Simulation summary

- 4H-SiC (P63mc), Fe on Si's site, 4H polytype, hexagonal (h) Si site, neutral: r²SCAN radial distance R of the 3 nearest C atoms from Fe 1.90 Å, force constant k of the Fe–C stretch (3 nearest C atoms) 9.8 eV/Å², interatomic distance r(Fe–C) to the 4th closest C atom 1.92 Å, spring constant along the line from iron to the 4th closest carbon atom 9.9 eV/Å²
- diamond (carbon), Fe in an interstitial position, q = +1, 1 unpaired spin: r²SCAN radial distance R of the 2 nearest C atoms from Fe 1.75 Å, force constant k of the Fe–C stretch (2 nearest C atoms) 23.4 eV/Å², Fe–C distance (3rd nearest C atom) 1.76 Å, spring constant for stretching between iron and the 3rd closest carbon atom 25.8 eV/Å², interatomic distance r(Fe–C) to the 4th closest C atom 1.86 Å, spring constant along the line from iron to the 4th closest carbon atom 17.2 eV/Å²